First-principles data

[GGA-PBEsol] tetragonal Fe6Co2MnNi in P4mm, no. 99, ordered P4mm structure with 14% unlike-atom pairs: theoretical energy gap = 0.00 eV
[DFT-LDA] trigonal Hf2WS5Te in P3m1, no. 156 (remark: doubtful: it includes the strain energy of another functional's geometry): enthalpy of formation = -1.12 eV/atom